Calculated properties

* a-Hf–Al–O (26.1 at.% Hf, 8.7 at.% Al and 65.2 at.% O): r2SCAN+rVV10 (remark: a learned potential made the glass) mean Born charge of Al 3.04 e, mean Born charge of Hf 4.84 e, mean Born charge of O -2.34 e
* a-Si–Ca–O–N (32.1 at.% Si, 7.5 at.% Ca, 37.4 at.% O and 22.9 at.% N): r2SCAN+rVV10 (remark: a learned potential made the glass; the cells have voids) mean Born charge of Ca 2.41 e, mean Born charge of N -2.17 e, mean Born charge of O -1.85 e, mean Born charge of Si 3.14 e
* a-Al–Si–O–N (33 at.% Al, 10.4 at.% Si, 29.5 at.% O and 27.2 at.% N): r2SCAN+rVV10 (remark: a learned potential made the glass) mean Born charge of Al 2.72 e, mean Born charge of N -2.32 e, mean Born charge of O -2.01 e, mean Born charge of Si 3.10 e
* a-SiCN:H (43 at.% Si, 9 at.% C, 27 at.% N and 21 at.% H, ρ = 2.401 g/cm³): r2SCAN+rVV10 (remark: a learned potential made the glass) mean Born charge of C -1.53 e, mean Born charge of H -0.25 e, mean Born charge of N -2.72 e, mean Born charge of Si 2.25 e